saddle point for the gas-phase Ta(OH)2Br3 + H2O → Ta(OH)3Br2 + HBr protonolysis reaction, singlet PES, step 2/2; ωB97X-D3(BJ); H–Br distance (bond formed in the reaction): 1.68 Å; Mayer bond order (MBO) of the H–Br bond created during the reaction: 0.61
amorphous In-Ga-Zn-O (In:Ga:Zn = 3:2:1), 102 O atoms, sample 6, generated by quenching, no defect introduced; r2SCAN with semicore states (remark: such values missed their lab check; a learned potential made the glass); overall mean magnitude of the ¹⁷O NMR quadrupolar coupling C_Q: 3.93 MHz; average magnitude of C_Q(¹⁷O) for the 56 O atoms bonded to 3 metals: 5.04 MHz; average magnitude of C_Q(¹⁷O) for the 44 O atoms bonded to 4 metals: 2.60 MHz
reaction NiCl2* + Si* → NiCl* + SiCl* on Ni/Si-terminated NiSi(111) precovered with 2.6 Si per nm², supercell area of 1.16 nm²; RPBE//rev-vdW-DF2 (remark: it may split as it lands); barrier height from the separately adsorbed reactants: 0.43 eV
ZrN (zirconium nitride) (Fm-3m), randomly distributed Mo_Zr substitutional defects, defect-to-lattice-site ratio 2.9:100, corresponding to 6% of the zirconium positions; DFT (PBEsol); density of states at the Fermi level: 0.32 states/(eV atom)